crystal	space group	system	functional	remark	electron effective mass [m0]
alpha-oxygen	-	at 3 GPa	LDA	-	1.80
cubic elemental fluorine	I$\bar{4}$3m, no. 217	-	rev-vdW-DF2	-	1.91
monoclinic C$_6$H$_8$As$_2$O$_4$S	P2$_1$/m, no. 11	-	rev-vdW-DF2	-	2.99
monoclinic Y$_2$C$_3$N$_6$	C2/m, no. 12	-1.2% biaxial strain in the (001) plane	GGA-PBEsol	-	0.78
monoclinic Pb$_2$HgS$_2$I$_2$	C2/m, no. 12	-	LDA	-	0.26
TiSiO4	F-43m	-	TASK	-	3.97
trigonal InAlPAs	P3m1, no. 156	-	MGGAC	-	0.39
high-temperature copper cyanide	-	on the lattice of AgCN	rev-vdW-DF2	-	0.77
rhombohedral CsHgN$_3$O$_6$	R3, no. 146	-4.5% biaxial strain in the (0001) plane, other dimensions held	GGA-PBEsol	doubtful: two programs disagree under PBEsol	0.54
LiLaTi2O6	R3	-	GGA-PBEsol	-	1.20
tetragonal Li$_2$TlAsS$_4$	I$\bar{4}$2m, no. 121	+1% biaxial strain in the (100) plane	GGA-PBEsol	-	1.87
SrMg2P2	I4/mmm	on the lattice of BaMg2P2	TASK	-	0.31
Zr2S2SeTe	Pm	-	r2SCAN+rVV10	doubtful	2.12
orthorhombic C$_3$H$_{20}$N$_4$S$_{10}$	Fmm2, no. 42	-	r2SCAN+rVV10	-	0.99
triclinic C$_7$H$_9$NO$_2$Se	P1, no. 1	-	HSE06+D3(BJ)	doubtful	2.65
monoclinic Be$_2$Ge$_2$P$_3$Bi	C2, no. 5	-	TASK	-	0.29